First-principles data

Q: What does r2SCAN + SOC + Boltzmann transport with a constant mean free path give for NbIr (Pmma) (structure optimized with r2SCAN, axes chosen so that a > c > b) (remark: the same calculation in r2SCAN missed its lab check)?
A: The ordinary Hall effect (OHE) coefficient in a weak a-axis magnetic field at 295 K (negative for electrons) is 0.137 ×10⁻¹⁰ m³/C, the low-field ordinary Hall constant at 295 K for a field applied along the b direction (positive if hole-like) is 1.21 ×10⁻¹⁰ m³/C, the ordinary Hall resistivity per unit field ρH/B at 295 K for weak B along c (negative for electron-like conduction) is 1.05 ×10⁻¹⁰ m³/C and the low-field ordinary Hall constant at 295 K, averaged over field directions (positive if hole-like) is 0.798 ×10⁻¹⁰ m³/C.